At the HSE06 on r²SCAN+rVV10 geometries level, AlN:Mg,Mo (25 and 8.33 cat%, respectively), layered hexagonal structure with the layers fixed flat (unstressed, disorder represented by a single Al32Mg12Mo4N48 quasirandom cell) (remark: this method missed its lab check; a structure wasn't relaxed in its final electronic state; a structure has almost no gap, so the k-mesh may be too coarse) shows a theoretical band gap (counting any defect levels) of 0.49 eV.